r2SCAN+rVV10 run on zinc-blende beryllium telluride, (110) facet finished: ionization energy = 5.48 eV
r²SCAN run on Na₂CaTaAs₃ (Pnma) finished: formation energy per atom = -0.74 eV atom⁻¹
r²SCAN run on Ti₂V₈Cd₂Al₄C₅ (P3̄m1) finished: formation energy per atom = -0.56 eV atom⁻¹
r²SCAN run on TaN (tantalum mononitride) (Pm) finished: formation energy per atom = -1.33 eV atom⁻¹ [experiment: TaN (hexagonal): formation enthalpy = -251 kJ/mol, or -1.3 eV/atom (298 K)]